Calculations on TiMn3O8 (#166) with HSE06 hybrid DFT yield a calculated bandgap of 3.2 eV.
With HSE06 hybrid DFT, we obtain for SrCaMnWO6 (F-43m) a calculated bandgap of 2.6 eV.
Calculations on Cu4PtY5 (#123) with r2SCAN meta-GGA yield a calculated bandgap of 0.0 eV.
With r2SCAN+rVV10, we obtain for antiperovskite SnLa3N a calculated bandgap of 0.0 eV.
Calculations on Pt6CrZr (#123) with r2SCAN meta-GGA yield a calculated bandgap of 0.0 eV.
With r2SCAN meta-GGA, we obtain for K6O3F (#11) a calculated bandgap of 0.0 eV.
Calculations on Rb3Cs3Te2Se4 (#189) with HSE06 hybrid DFT yield a calculated bandgap of 1.4 eV.
Calculations on Au3Nd3Sb4 (#220) with HSE06 hybrid DFT (remark: 4f levels left out) yield a calculated bandgap of 0.9 eV.
Calculations on UCeNa2Se4 (#10) with HSE06 hybrid DFT yield a calculated bandgap of 1.2 eV.
Calculations on BaH2P2O6·2H2O (#20) with HSE06 hybrid DFT yield a calculated bandgap of 7.0 eV.
With r2SCAN+rVV10, we obtain for CeTl2Br6 (#148) a calculated bandgap of 1.4 eV.
Calculations on VAgSrO4 (#11) with HSE06 hybrid DFT yield a calculated bandgap of 4.0 eV.